Simulation summary

formula	system	functional	remark	result
otherwise hydrogen-covered (0001) face of 4H-SiC with bilayer steps	reaction C3H8(g) → CH(CH3)2* + H* (dissociative adsorption) at two neighbouring atoms of a step's edge (bare C and bare C), 2.62 nm² simulation cell	rev-vdW-DF2//r2SCAN+rVV10	r2SCAN+rVV10 missed its lab check on barriers; a spin crossing wasn't calculated	activation barrier relative to the adsorbed state 0.54 eV; ETS relative to separated reactants 0.27 eV; reverse reaction barrier 2.45 eV; Ea,overall (largest energy increase from any state to a later one) 0.54 eV
polar orthorhombic (Pca21) HfO2 with Sr on 3.12% of the cation sites and compensating vacancies on 1.56% of the O sites	(111) film at -3% biaxial strain, one quasi-random Hf31SrO63 cell, uniform polarization reversal through the tetragonal structure	r2SCAN	not checked against measurements; the tetragonal structure is no minimum here, so the path may pass by others	energy barrier for polarization reversal 55.5 meV per formula unit; end-point energy difference of the switching path (final minus initial) at fixed dopant arrangement 45.4 meV per formula unit; ferroelectric polarization Ps along c, half of the total reversal 2P_s 52.5 μC/cm2
oxygen vacancy in amorphous indium–gallium–zinc oxide (In:Ga:Zn atomic ratio 5:1:6)	model 6 (162 atoms/cell)	DD-PBE0	a learned potential made the glass; not checked against measurements	EC − ε(+2/0) with each charge state at its lowest-energy site 0.10 eV
2×1-reconstructed Ge(001), otherwise H-terminated	reaction SiH2Cl* → SiH* + HCl(g) (elimination from an adsorbed fragment; the group's Cl leaves with one of its own H atoms) at the two atoms of one dimer (Ge-SiH2Cl and Ge-H), 2.56 nm² simulation cell	r2SCAN+rVV10	not checked against measurements	ΔE to the non-interacting products (reaction energy) 2.80 eV; ΔE_rxn (adsorbed products, before desorption) 2.50 eV; desorption energy of the gas-phase product 0.29 eV